Simulation summary

Within PET-OMAD-S (machine-learned potential), AlB4N5 (R3m, no. 160) (at 20 GPa) is found to have a mean lattice thermal conductivity at 300 K of 218.6 W/(m K), a lattice thermal conductivity across the c axis at 300 K of 292.2 W/(m K) and a mean lattice thermal conductivity at 300 K with a single isotope of each element of 264.6 W/(m K).

CaCdCs2Sb2 (P-4m2, no. 115) was studied in GGA-PBEsol, where its lowest optical phonon at the zone centre (negative if imaginary) equals 48.20 cm⁻¹.

PtCu2Al4 (Cmmm) was studied in r²SCAN, where its energy of formation equals -0.51 eV per atom.

Ca2LaNiSr (P4/mmm, no. 123) (-2.25% biaxial strain in the (100) plane) was studied in GGA-PBEsol, where its lowest optical phonon at the zone centre (negative if imaginary) equals 50.96 cm⁻¹.